r²SCAN predicts that the hydrogen-vacancy pair (H_i–V_O) in GaInO4Zn in P2/m, #10 (cation-ordered structure, O site coordinated by 1 Ga + 3 In, average distance 2.15 Å, total magnetic moment 0 μB for q = +3 and 1 μB for q = +2, metastable configuration for q = +2) (remark: one charge is never the lowest (negative U); the pair isn't bound at some charges; from an extrapolated curve; such barriers missed their lab check, and real ones can be far lower) has a classical e⁻ capture barrier (CCD curve crossing, q_initial = +3) of 0.06 eV, a Marcus barrier for electron capture in charge state +3 of 0.08 eV and a Marcus activation energy for hole capture by the defect in charge state +2 of 0.29 eV.
rev-vdW-DF2 predicts that the reaction CH3C(CH3)CHC(CH3)CH3* → Hdmpd* + H* on Ru(10-15) (Hdmpd: 2,4-dimethyl-1,3-pentadiene) (remark: not checked against measurements) has an energy change of the surface reaction, each species adsorbed on its own of -0.66 eV.
r²SCAN on r²SCAN+rVV10 geometries predicts that a C atom (bonded to 2 H and 2 C; 2.9 Å above the adsorbate-free surface's top heavy atom) of intact adsorbed butanal on clean TiN(100) (adsorption density 0.86 nm⁻²) has a Q_Bader of C (ground state) of 0.07 e.
binary-encounter-Bethe (BEB) theory on Hartree-Fock orbitals with an ωB97M-V threshold predicts that gaseous TeO (name: tellurium monoxide) (remark: not checked against measurements) has a Maxwellian electron-impact ionization rate coefficient at Te = 2 eV of 2.9e-16 m³/s, a Maxwellian electron-impact ionization rate coefficient at Te = 3 eV of 2e-15 m³/s, a Maxwellian electron-impact ionization rate coefficient at Te = 5 eV of 1.1e-14 m³/s and a Maxwellian electron-impact ionization rate coefficient at Te = 10 eV of 4.9e-14 m³/s.
scalar-relativistic PBE0 predicts that a free pair of neutral zinc and tantalum atoms (lowest state found, E(AB) − E(A) − E(B)) (remark: not checked against measurements; lacks spin-orbit coupling, which matters here) has an interaction energy at a separation of 1.6 Å of 12.03 eV, an interaction energy at a separation of 1.8 Å of 5.279 eV, an interaction energy at a separation of 2 Å of 2.071 eV, an interaction energy at a separation of 2.2 Å of 0.522 eV, an interaction energy at a separation of 2.4 Å of -0.130 eV and an interaction energy at a separation of 2.6 Å of -0.310 eV.
rev-vdW-DF2 predicts that Mo(CH2CCH2)Cp(CO)2 adsorbed on Mo(321) has a q_Bader(ads) of -3.20 e, a ΔWF on adsorption, 1.67 nm² per adsorbate of -0.54 eV and a highest adsorbate normal-mode frequency (harmonic approximation) of 3161 cm-1.
r²SCAN+rVV10 predicts that the band of the antisymmetric Si-O stretch of O bonded to two Si (one mode per cell) at the reacting site after the step O-H* + SiMe3Cl → O-SiMe3* + HCl on amorphous SiO2 surface carrying 4.1 × 10¹⁴ OH/cm² (in-plane cell area of 1.5 nm²) (remark: not checked against measurements; one small patch, and a learned potential made the glass; the product may have lower forms) has an IR band intensity per simulation cell (electric field along the surface normal) of 230 km/mol.
ωB97X-D3(BJ) predicts that the gas-phase silylation SiH(N(CH3)2)3 + SiH4 → CH3N(CH3)SiH(SiH3)N(CH3)CH3 + HN(CH3)2 has a Si-Si distance (new bond in the first product) of 2.34 Å, a Si-Si Mayer bond order (new bond in the first product) of 0.93, a Hirshfeld charge of the reaction-site Si atom in the first product of 0.31 e, a new H–N bond length in the second product of 1.01 Å and a Mayer bond index for the H-N bond formed in the second product of 0.98.
rev-vdW-DF2 predicts that CH2CC(ads) → CHCC(ads) + H(ads) on Al3Sc(111) with mixed Al/Sc termination (remark: not checked against measurements) has an energy change of the surface reaction, each species adsorbed on its own of -0.36 eV.
optB88-vdW//rev-vdW-DF2 gives the reaction Mo(N(CH3)2)2N* → Mo(N(CH3)2)N* + N(CH3)2* on Mo/N-terminated β-Mo2N(001) (remark: this method puts whole depositions too far uphill) an energy change of the surface reaction, each species adsorbed on its own of 0.71 eV.
PBE0-D3(BJ) predicts that gaseous Al(EtCp)I2 has a molecular dipole of 4.36 D, an energy of the highest occupied molecular orbital (HOMO) of -6.78 eV, a theoretical H-L gap of 5.45 eV, a ZPE of 375.6 kJ/mol and a S⦵ at 298 K of 473 J/(mol K).
r²SCAN+rVV10//rev-vdW-DF2 gives the reaction Al(CH3CH(CH2)CH3)3I* + Cu* → Al(CH3CH(CH2)CH3)2I* + Cu(CH3CH(CH2)CH3)* on Al-terminated θ-CuAl2(001) (remark: the same calculation in rev-vdW-DF2 missed its lab check; the surface itself rearranges; the saddle is only one stage's, and another may be higher; DFT didn't follow the whole path; the saddle is mainly another motion than the bond's breaking) an Ea relative to separately adsorbed reactants of 0.55 eV.